Computed values

When GaMg2AgS4 (space group I-42m) is calculated with HSE, the total magnetic moment per atom is 0.00 Bohr magnetons per atom.